compound, system, theory, remark, isotropic part of the ¹²¹Sb hyperfine tensor [MHz], axial hyperfine parameter b of ¹²¹Sb (A∥ = A_iso + 2b) [MHz]
rutile tin(IV) oxide, "Sb-Ga pair (Sb_Sn–Ga_Sn), charge +1, spin 1/2, about Cs symmetry, nucleus: Sb with 6 O at 1.97 to 2.01 Å, part of the defect, 4.88 Å from the atom with the most spin", DD-PBE0 on HSE06 geometries, the isotropic part lacks core polarization, -0.66, 0.16
C-type yttrium sesquioxide, "substitutional Sb on the Y site, charge +1, spin 1/2, on the Y site with 6 O at a mean 2.28 Å, about C3 symmetry, nucleus: Sb with 6 O at 2.12 to 2.22 Å, part of the defect and with the most spin", DD-PBE0 on HSE06 geometries, this charge is never the stable one; the isotropic part lacks core polarization, 15799, 22.5